[DFT-LDA] Sr4Ca2SnGeSe8 [C2/m], under +2.4% shear between [001] and [010]: calculated direct band gap = 1.721 eV
[HSE06 hybrid DFT] NbAl6 [C2/m], +1.6% uniaxial strain along [001], other dimensions held: N(E) within ~0.2 eV of E_F = 0.309 states/eV per atom, E_strained − E_unstrained = 2.536 meV per atom, stress along the uniaxial loading direction (positive for tension) = 3.187 GPa